Calculations on tetragonal CeHfO4 (P4/mmm, tetragonal) with HSE03 (remark: doubtful: it includes the strain energy of another functional's geometry) yield a CeO2–HfO2 mixing energy (Fm-3m endmembers as reference) of 61.49 meV per atom.